Computed values

otherwise hydrogen-terminated Si(110) surface, band of the rock of SiH3 bonded to Si (mixed with the motion of the slab's own bonds; 2 modes per cell) at the reacting site after the step SiH4(g) → SiH3* + H* (at two bonded surface atoms (bare Si and bare Si)), 1.3 nm² cell
functional: GGA-PBEsol
remark: not checked against measurements; the product may have lower forms; rough, from few k-points
integrated IR absorption intensity per cell, summed over both in-plane polarisations: 2.8 km/mol

α-cristobalite SiO2(101) with 4.9 single silanols per nm², band of the antisymmetric deformation of CH3 bonded to C (mixed with the antisymmetric deformation of CH3 bonded to O; 2 modes per cell) at the reacting site after the step O-H* + Si(nPr)(OMe)3 → O-Si(nPr)(OMe)2* + MeOH, 1.6 nm² cell
functional: GGA-PBEsol
remark: not checked against measurements; the product may have lower forms
infrared intensity per cell for polarization perpendicular to the surface: 11 km/mol